DFT results

LuCo₄Si₂ (lutetium cobalt silicide) (space group P4₂/mnm)
functional: r²SCAN
volume per atom: 12.9 Å3/atom

Ca₂C₃ (calcium carbide) (space group Pa-3)
functional: r²SCAN
average surface energy of the equilibrium crystal shape: 0.80 J m-2
area fraction of the dominant facet family in the Wulff shape: 96 %
flatness of the equilibrium crystal habit: 1
elongation of the equilibrium morphology: 1
particle sphericity from the Wulff construction: 0.87
5 nm particle formation energy: -0.142 eV per atom

GeSi₂N₄ (space group I-42d)
functional: r²SCAN
density: 4.34 g/cc
energy above the convex hull of competing phases: 81 meV per atom
crystal binding energy relative to isolated atoms: 5.43 eV per atom

Ag₂HgSiSe₄ (space group Pmn2₁)
functional: HSE
calculated band gap: 1.03 eV

lithium metavanadate (space group R-3)
functional: r2SCAN+U
density: 3.64 g/cc
energy above the convex hull of competing phases: -1 meV per atom
experiment: LiVO3 (monoclinic, C2/c): density 3.0005 g/cm³

Na₁₈Ca₂Mg₂₀RhBi₁₉ (space group P4), (001) surface plane
functional: r²SCAN
r2SCAN molecular adsorption energy of CH₄: -0.10 eV

Lu-Ni compound LuNi (space group Pnma)
functional: r²SCAN
modulus of elasticity in shear: 31 GPa
elastic modulus: 85 GPa

Sc6PtCu26Al3 (space group P-4m2), (103) surface
functional: r²SCAN
specific surface energy: 1.70 J m-2

NiPt3 (space group P-1)
functional: r²SCAN
E_form: -0.10 eV per atom

silicon monoselenide (space group Cmc2₁)
functional: r2SCAN+rVV10
energy above the convex hull of competing phases: 47 meV per atom

Lu2Sc4WN8 (space group C2/m), (121) surface
functional: LDA
remark: may be polar
specific surface energy: 2.16 J m-2

Ba₄Pt₃CuAlSi₃ (space group R3)
functional: r²SCAN
modulus of elasticity in shear: 28 GPa
elastic modulus: 73 GPa

NiPt₂P₆ (nickel platinum phosphide) (space group Pbca)
functional: r²SCAN
density: 7.79 g/cc
energy above the convex hull of competing phases: 19 meV per atom
crystal binding energy relative to isolated atoms: 4.69 eV per atom

Ag₇Nb₈O₂₄ (silver niobium oxide) (space group R3)
functional: r²SCAN
E_form: -2.12 eV per atom

CuNO3 (space group R-3c), (10-14) surface
functional: r2SCAN+U+rVV10
valence band maximum below the vacuum level: 5.73 eV

La₆Zn₂O₆Te₂Se₃ (space group Imm2)
functional: r²SCAN
modulus of elasticity in shear: 38 GPa
elastic modulus: 97 GPa